DFT results

Compound	Functional	Remark	ΔE_form [eV/atom]
amorphous Ga5Ge8Sb9Se78	r²SCAN+D3	a learned potential made the glass	-0.118
amorphous Al41Si38Y21 oxide	r²SCAN	a learned potential made the glass	-3.182
amorphous Si0.94Al0.06O1.97	r²SCAN	a learned potential made the glass	-2.919
amorphous As42Ga7Ge10Te41	r²SCAN+D3	a learned potential made the glass	0.040
amorphous Si69Al25Sc6 oxynitride with 37% N	r²SCAN	a learned potential made the glass	-2.228
amorphous SiAlOxNy (Si:Al = 87:13, O:N = 71:29)	r²SCAN	a learned potential made the glass	-2.300
amorphous As20Ge12Si9Se39.5Te19.5	r²SCAN+D3	a learned potential made the glass	-0.104
amorphous Al0.37Mg0.3Ta0.21Si0.12O1.62	r²SCAN	a learned potential made the glass	-3.010